Calculated properties

Formula  Case  Theory  Remark  C_Q (e²qQ/h) of ¹⁷O [MHz]
amorphous-phase InGaZnO4  O atom (bonded to 2 In, 1 Ga and 1 Zn at 1.91 to 2.44 Å), non-defective cell, melt-quench realization 7  HSE06 on r²SCAN geometries  such values missed their lab check; a learned potential made the glass  -3.71